Computed values

With DD-PBE0, we obtain for nitrogen substituting for oxygen in amorphous InGaZnO4 generated with a cooling rate of 270 K/ps (O site, d(O–Zn) = 2.00, 2.00 Å, d(O–In) = 2.09 Å and d(O–Ga) = 2.26 Å in the defect-free cell) (remark: a learned potential made the glass; not checked against measurements, and a related check on crystals missed; one site in one model; includes a lasting rearrangement of the glass) a transition level ε(-1/+1) measured down from the CBM of 0.83 eV and a transition level ε(-1/+1) measured from the VBM of 2.42 eV.